HSE06 on r2SCAN geometries gives an O atom (bonded to 1 In and 3 Zn; 3.41 Å from the defect) at interstitial H (charge -1; as H on metal; nearest metals Zn at 1.6 Å, Zn at 1.9 Å, In at 2.2 Å, Zn at 3.0 Å and Zn at 3.1 Å) in indium zinc oxide (amorphous, 1 In per 3 Zn) (remark: such values missed their lab check; a learned potential made the glass; usually not the lowest form at this charge; the sign means little, as η is near 1) a quadrupole coupling C_Q of ¹⁷O of -1.85 MHz.

r2SCAN ΔSCF on r2SCAN+rVV10 geometries gives a surface Ga atom (bonded to 3 O, and to N of the adsorbate; 1.0 Å below the adsorbate-free surface's top heavy atom) beside the adsorbed product of the step O-H* + O-Zr(NMe2)3* → (O)2Zr(NMe2)2* + HNMe2 (earlier: Zr(NMe2)4 binds at O-H and loses NMe2 as HNMe2) on amorphous InGaZnO4 with 6.9 OH per nm² (coverage 0.86 per nm²) (remark: its lab check passed, but had no case like this; one small patch, and a learned potential made the glass; the surface is metastable, as it has a lower form; its calibration, in a metal, may not carry over; the product may have lower forms) a core-level Ga 2p3/2 binding energy (from the vacuum level of the adsorbate-free surface, calibrated to one measured line) of 1122.09 eV.

r2SCAN meta-GGA gives vacancy-mediated migration of Li in OsAl in Pm-3m, #221 (substitutional on the Os site, paired with an Os vacancy, chemical potentials limited by the elemental phases or spontaneous vacancy formation, competing compounds neglected) (remark: this method missed its lab check; an upper bound; diffusion in real samples may be far faster) an activation energy of diffusion with equilibrium vacancies (Os-rich) of 4.11 eV and an activation energy of diffusion with equilibrium vacancies (Al-rich) of 3.22 eV.

rev-vdW-DF2//r2SCAN+rVV10 gives the reaction SiH2Cl2(g) → SiHCl2* + H* (dissociative adsorption) at neighbouring atoms of two dimers in one row (bare Si and bare Si) on 2×1 reconstruction of the clean Si(001) surface (surface cell area 2.36 nm²) (remark: r2SCAN+rVV10 missed its lab check on barriers; the path was followed in a higher electronic state) an activation barrier (from the adsorbed state) of 0.35 eV and an overall barrier (largest rise from any state to a later one) of 0.35 eV.